First-principles data

Formula; Space group; Case; Functional; Result
hexagonal Al3Ti4; #176; (0001) face, 6.7 Å thick film; DFT-r2SCAN; density of states within about 0.2 eV of the Fermi level 1.093 states/eV per atom
TiNb3; Fm-3m; (110) surface, 18.4 Å film; DFT-r2SCAN; "mean distance to the nearest neighbour 2.778 Å; distance between the film's outermost nuclei 16.16 Å; shortest distance between two atoms 2.689 Å"